Calculated properties

Crystal & Symmetry & Case & experiment & Theory & Remark & Result \\
\hline
anti-CdCl2-type cesium oxide & R$\bar{3}$m & -3.6% biaxial strain in the (0001) plane & - & DFT (PBEsol) & doubtful & hole mass (harmonic mean over directions) 2.137 m_e; energy relative to the unstrained cell 9.135 meV/atom \\
Co$_{3}$SiSn$_{3}$ & Cm & - & - & WC & - & density of states within about 0.2 eV of the Fermi level 0.600 states/eV per atom \\
Nb2O5 & Pbam & - & Nb2O5 (Ta2O5 type): formation enthalpy = -1904 kJ/mol (298 K) & SevenNet-0 (machine-learned potential) & - & formation energy -2.52 eV per atom \\
Hf$_{5}$N$_{6}$Zr & P$\bar{6}$m2 & -1% biaxial strain in the (0001) plane & - & r2SCAN meta-GGA & doubtful & energy relative to the unstrained cell 5.202 meV/atom \\
Cd$_{3}$O$_{5}$Zn$_{2}$ & R$\bar{3}$m & +2% uniaxial strain along [0001] & - & DFT (PBE) & doubtful & density of states within about 0.2 eV of the Fermi level 0.022 states/eV per atom \\
Bi$_{2}$FeO$_{6}$Ti & Amm2 & -3% biaxial strain in the (001) plane & - & DFT (PBE) & - & volume 15.4 Å³ per atom \\
InGa2Al2Sb5 & Imm2 & -1% biaxial strain in the (100) plane & - & MACE-MPA-0 (machine-learned potential) & - & volume 30.6 Å³ per atom \\
Ga$_{3}$InO$_{6}$ & Cm & -2% uniaxial strain along [100] & - & DFT (PBE) & doubtful & hole mass (harmonic mean over directions) 3.247 m_e \\